Computed values

[r2SCAN meta-GGA] PtPdSi (space group P63/mmc): D(E) averaged from about 0.2 eV below to about 0.2 eV above EF = 0.507 states/eV per atom